Calculated properties

rev-vdW-DF2 predicts that adsorbed cyclo-CH(O)CHCHCHCHCH on the (10-15) surface of ruthenium (remark: this method missed its lab check) has a ΔE$_{form}$ with H$_2$O, CH$_4$ and H$_2$ gases as the energy reference of 4.41 eV. transition-state theory on HSE06-D3(BJ)//r2SCAN+rVV10 predicts that the reaction C4H9S* → C4H8 + S* + H* at a full inhibitor layer of butanethiol (bound by BuSH + OH* → C4H9S* + H2O; 3.3 per nm²) on amorphous HfO$_2$ with 6.7 OH/nm² (cell footprint 1.19 nm²) (remark: r2SCAN+rVV10 missed its lab check on layers' densities and losses; one patch of a glass that a learned potential made; with estimated vibrations) has a base-10 logarithm of the forward rate constant in s⁻¹ at 250 °C of -7.7. CCSD(T)//ωB97X-D3(BJ) predicts that the gas-phase dissociative ionization e⁻ + AsH(vinyl) → AsH⁺ + C2H3 + 2 e⁻ (remark: not checked against measurements) has a thermodynamic threshold energy at 0 K of 12.49 eV. r2SCAN+rVV10 predicts that Ir(111), with a quarter layer of O in fcc hollows (2×2), after adsorbing 15.7 Cl per nm² (simulation cell with a 1.02 nm² cross-section parallel to the surface) (remark: a rebuilt layer, which a real surface needn't reach; this method missed its lab check on level shifts) has a work function of 7.10 eV and a Δφ vs. the unmodified surface of 1.34 eV. r2SCAN meta-GGA predicts that a Ga atom (neighbours O at 1.87, 1.88, 1.90 and 1.95 Å; nearest metal In at 3.01 Å; 2.47 Å from the defect) at interstitial H (charge +1; as a hydroxyl; nearest metals Ga at 2.5 Å, In at 2.6 Å, In at 2.8 Å, Zn at 2.8 Å and Ga at 2.8 Å) in amorphous InGaZnO4 (remark: not checked against measurements; a learned potential made the glass; without the cell's charged background, about 0.2 eV higher per unit of positive charge; with the core hole its sign may differ) has an initial-state ΔBE(Ga 1s) vs. the Ga mean in the defect-free film of 0.65 eV and a Ga 1s binding energy shift in the initial-state approximation, relative to the same atom without the defect of 0.45 eV. a collision-limit estimate on ωB97M-V//PBE0-D3(BJ) predicts that the gas-phase reaction S(OH) → S + OH (remark: not checked against measurements) has a maximum possible log10 k∞ at 200 °C, k∞ in s⁻¹ of -20.4, a maximum possible log10 k∞ at 300 °C, k∞ in s⁻¹ of -14.0 and a maximum possible log10 k∞ at 400 °C, k∞ in s⁻¹ of -9.5. r2SCAN+rVV10 gives the reaction Al-N + H2O → Al-OH + H-N of one molecule with one Al-N bond in glassy Al$_3$O$_3$N (at one 1.82 Å bond picked as typical, with the attacked Al bonded to 2 O and 2 N, and the leaving N to 4 Al at angles of 106°, 115° and 127° to the bond, at the transition state) (remark: a learned potential made the glass; other bonds change too; the attacked bond doesn't fully break) a q$_{Bader}$(attacked Al) of 2.44 e, an atoms-in-molecules (AIM) net charge of the leaving nitrogen of -2.26 e, a Bader charge q of the O from the incoming molecule of -1.46 e and a Bader charge q(H) of the transferred atom of 0.55 e. ωB97M-V//ωB97X-D3(BJ) predicts that gas-phase negative ion formation via e⁻ + SiBrI$_2$ → SiBrI⁻ + I (remark: not checked against measurements) has a thermodynamic threshold energy at 0 K of -0.22 eV. r2SCAN ΔSCF on r2SCAN+rVV10 geometries gives a Cl atom (in AlCl; bonded to Al) of the adsorbed product of the step O-H* + O-AlCl2* → (O)2AlCl* + HCl (earlier: AlCl3 monomer binds at O-H and loses Cl as HCl) on dimerized Si(100) (2×1) fully covered by OH/H pairs, one per dimer, with the OH groups in line along one side of the row (surface coverage 0.85 nm⁻²) (remark: not checked against measurements; the product may have lower forms) a chemical shift ΔE$_b$ of the chlorine 2p3/2 binding energy relative to chlorine bonded to aluminum in AlCl$_3$ vapour of -1.67 eV, a Cl 2p3/2 CLS in the initial-state approximation, relative to Cl bonded to Al in isolated AlCl$_3$ molecules of -0.56 eV and an electronic relaxation part of the chlorine 2p3/2 XPS shift, referenced to Cl attached to Al in AlCl$_3$ vapour of -1.11 eV. r2SCAN+rVV10 gives a free-standing (101) film of 2 cation layers cut from rutile (P42/mnm) TiO2 (bare) (remark: not checked against measurements) a distance between cation planes 1 and 2, counting inward from the surface (average of top and bottom faces) of 2.246 Å. HSE06 on r2SCAN geometries predicts that an O atom (bonded to 2 Ga and 1 Zn at 1.81 to 1.99 Å) (the highest in coupling of 3 such) in amorphous Ga-Zn oxide (Ga:Zn = 2:1) (defect-free, quenched sample 1) (remark: such values missed their lab check; a learned potential made the glass) has a ¹⁷O quadrupolar coupling constant C_Q of 5.73 MHz. r2SCAN+rVV10 gives the reaction Si-N + H2 → Si-H + H-N of one molecule with one Si-N bond in Si-rich a-SiN:H with 13 at.% H (Si$_{52}$N$_{56}$H$_{16}$ model) (at one 1.79 Å bond picked as typical, with the attacked Si bonded to 1 H, 2 N and 1 Si, and the leaving N to 3 Si at angles of 108° and 115° to the bond) (remark: not checked against measurements; the glass is a bond-switching model) an insertion energy of the intact molecule from the gas phase to a site beside the bond in the empty glass of 0.59 eV.